When trigonal TiWN2 (space group P3m1, #156) is calculated with r²SCAN, the formation energy is -0.81 eV/atom.
We ran SG4 on trigonal Y2RhZn6 (space group P-3m1, #164) (remark: doubtful: it includes the strain energy of another functional's geometry) and found that its formation energy is -0.39 eV/atom.
We ran SCAN+rVV10 on orthorhombic Al4InP2Sb3 (space group Imm2, #44) (remark: doubtful: it includes the strain energy of another functional's geometry) and found that its formation energy is -0.31 eV/atom.
We ran PBEsol on LaY2Ag6Al6 (space group Fmmm) and found that its formation energy is -0.34 eV/atom.
When triclinic Ir4Sb3AsTe4 (space group P1, #1) is calculated with HSE06 (remark: doubtful: two programs disagree under PBEsol), the formation energy is -0.63 eV/atom.
We ran SevenNet-l3i5 (machine-learned potential) on ScBiO3 (space group Pnma) and found that its formation energy is -2.36 eV/atom.
When trigonal Al2BP2As (space group P3m1, #156) is calculated with TM (remark: doubtful: it includes the strain energy of another functional's geometry), the formation energy is -0.23 eV/atom.
We ran WC on cubic Ba3PbO5 (space group P-43m, #215) (remark: doubtful: it includes the strain energy of another functional's geometry) and found that its formation energy is -2.16 eV/atom.
When monoclinic CdZnGeO4 (space group Cm, #8) is calculated with MACE-MPA-0 (machine-learned potential), the formation energy is -1.51 eV/atom.
We ran HSE06 on hexagonal BiSbSi3S9 (space group P63, #173) and found that its formation energy is -0.45 eV/atom.
We ran PBEsol on tetragonal HfAu5Zn4 (space group P4/mmm, #123) and found that its formation energy is -0.30 eV/atom.
When a freestanding sheet of monoclinic SnPtS2Se2 (space group C2/m, #12) (1 ML) is calculated with r²SCAN+D3(BJ), the formation energy is -0.42 eV/atom.
When cubic Mg3ZnN (space group Pm-3m, #221) is calculated with PBEsol, the formation energy is -0.34 eV/atom.
When tetragonal Al8Si (space group I4/mmm, #139) is calculated with HSE06 (remark: doubtful: it includes the strain energy of another functional's geometry), the formation energy is 0.07 eV/atom.
We ran r²SCAN+SOC on orthorhombic SnPtS2Te2 (space group Imm2, #44) (remark: doubtful: it includes the strain energy of another functional's geometry) and found that its formation energy is -0.33 eV/atom.
We ran BLYP on trigonal Ba3RuSb2O6 (space group P-3m1, #164) (remark: doubtful: it includes the strain energy of another functional's geometry) and found that its formation energy is -1.69 eV/atom.